First-principles data

Task: estimate the rev-vdW-DF2 result for the reaction HCOOH* → HCO* + OH* on Ru(10-11) (remark: not checked against measurements).
Answer: energy change of the surface reaction, each species adsorbed on its own -1.13 eV

Task: estimate the RPBE//rev-vdW-DF2 result for the reaction CH3N(CH)CH2CN(CH3)CH3* + O* → CH3N(C)CH2CN(CH3)CH3* + OH* on Ni(111) (remark: not checked against measurements).
Answer: energy change of the surface reaction, each species adsorbed on its own -0.39 eV

Task: estimate the RPBE//rev-vdW-DF2 result for WOF2(ads) → WOF(ads) + F(ads) on the W(110) surface (remark: this method puts whole depositions too far uphill).
Answer: energy change of the surface reaction, each species adsorbed on its own -0.27 eV

Q: What does rev-vdW-DF2 give for C–H bond scission in C5H6* to give C5H5* and H* on Mo(321) (remark: not checked against measurements)?
A: The energy change of the surface reaction, each species adsorbed on its own is -1.05 eV.

Q: What does optB88-vdW//rev-vdW-DF2 give for the reaction C2H4* → 2 CH2* on Si-terminated C54-TiSi2(111) (remark: not checked against measurements)?
A: The energy change of the surface reaction, each species adsorbed on its own is 0.24 eV.

Q: What does RPBE//rev-vdW-DF2 give for NH3* → NH2* + H* on Rh(111) already carrying 6.0 × 10¹⁴ N adatoms/cm² (surface cell area 1.01 nm²) (remark: not checked against measurements; the layer rearranges into a lower form than its reference; the layer has a lower arrangement that the search missed)?
A: The energy change of the surface reaction, each species adsorbed on its own is 0.84 eV.

Task: estimate the rev-vdW-DF2//r2SCAN+rVV10 result for the reaction Mo(CO)6 → Mo(CO)5* + CO on TiN(111), with a full layer of F in the places of the next N (0.93 nm² cell) (remark: not checked against measurements).
Answer: reaction energy from the separated reactants to the adsorbed products 0.93 eV, reaction energy from the separated reactants to the separated products 1.09 eV and desorption energy of the gaseous by-product 0.16 eV

Task: estimate the HSE06-D3(BJ)//r2SCAN+rVV10 result for the reaction Cl* + H* → HCl(g) (recombinative desorption) at neighbouring atoms of two dimers in one row (Si-Cl and Si-H) on otherwise clean Si(001)-(2×1) with one subsurface P atom directly below the reaction site (2.36 nm² surface cell) (remark: not checked against measurements; its electronic state is in doubt).
Answer: energy of reaction to the separated products 2.91 eV